Calculated properties

Calculations on a neutral Sc vacancy defect (Vac$_\text{Sc}$) in In$_{3}$Sc$_{2}$Sr (P4/mmm, tetragonal) (24 atoms per supercell) with DFT-r2SCAN yield a mean outward shift of the defect site's first shell of neighbours of -0.092 Å and a largest shift of a host atom of 0.424 Å.
Calculations on a Rh-for-Mn substitution (Rh$_\text{Mn}$) in GaMnGe (P4/nmm, tetragonal) (1 in every 8 substituted) with SOGGA (remark: doubtful: it includes the strain energy of another functional's geometry) yield a substitution energy of -0.60 eV.
Calculations on Ag substituting for Zr in rock-salt ZrN (Fm-3m) (1 in 27) with DFT-r2SCAN yield a lattice constant a of 4.592 Å, a mean distance from the doped site to its 6 nearest neighbours of 2.425 Å and a change in volume per atom of 0.428 %.
With DFT-r2SCAN, we obtain for TaSr$_{3}$N$_{3}$ (Cmcm, orthorhombic) a volume of 20.2 Å³ per atom.
Calculations on a Cd-for-Ga substitution (Cd$_\text{Ga}$) in SnGa$_{2}$MgAs$_{4}$ (I$\bar{4}$2m, tetragonal) (1 in every 10 substituted) with DFT-HSE06 (remark: doubtful: it includes the strain energy of another functional's geometry) yield a substitution energy of 1.37 eV.
With HSE06+D3, we obtain for a sheet of YAsS4 (P-1) (1 layer) a theoretical smallest direct gap of 2.882 eV.
With DFT-r2SCAN, we obtain for an Al-for-Hg substitution (Al$_\text{Hg}$) in Zn$_{4}$HgSeTe$_{4}$ (R3m, rhombohedral) (1 in every 4 substituted) a theoretical widest gap near the Fermi level of 0.768 eV and a theoretical gap between filled and empty levels of 0.000 eV.
Calculations on a Hf-for-Co substitution (Hf$_\text{Co}$) in ZrCo$_{2}$Si$_{2}$ (I4/mmm, tetragonal) (1 in every 10 substituted) with DFT (LDA) (remark: doubtful: it includes the strain energy of another functional's geometry) yield a substitution energy of 2.26 eV.